Calculated properties

r2SCAN+rVV10 run on C2H7N4NaO2 (Pnma), (110) face, outermost layer 2 H (out of H4N4), subsurface H, HO (out of NaCHO2), C (out of CHN2), a half layer of H, HN2 (out of CHN2), NaCO (out of NaCHO2), H2N4 (out of H4N4) and H finished: surface energy = 0.36 J/m²
r2SCAN run on LuBiO4 (C2/c), (110) surface, ending in O over Bi finished: surface energy = 1.18 J/m²
r2SCAN run on Ga2Hf3Sb (Pbcm), (100) face, outermost layer Sb, subsurface Hf finished: surface energy = 1.25 J/m²
r2SCAN run on CdCN2 (R-3m), (11-20) surface, ending in CdCN2 over CdCN2 finished: surface energy = 0.57 J/m²
r2SCAN run on LiRbO (Pnma), (001) face, outermost layer Rb, subsurface O finished: surface energy = 0.28 J/m²
r2SCAN run on ZrNb3C4 (R-3m), (01-18) surface, ending in ZrNb3C4 over ZrNb3C4 finished: surface energy = 1.60 J/m²
r2SCAN run on Ba4Hf3O10 (I4/mmm), (105) surface, ending in half a plane of Ba2O over O finished: surface energy = 1.51 J/m²
r2SCAN run on Na2Pd(NO3)4 (P21/c), (001) surface, ending in half a plane of O over O, N, O, half a plane of O and Na finished: surface energy = 0.21 J/m²
r2SCAN run on SnTiO4 (I41md), (110) face, outermost layer 2 O, subsurface TiSn finished: surface energy = 1.12 J/m²
r2SCAN run on LaOS (Cmce), (110) surface, ending in La over S finished: surface energy = 0.97 J/m²
r2SCAN+rVV10 run on TlCdSb (Pnma), (100) face, outermost layer Tl, subsurface Cd finished: surface energy = 0.45 J/m²
r2SCAN run on SbO(PO4) (C2/c), (11-1) surface, ending in half a plane of Sb over O finished: surface energy = 1.12 J/m²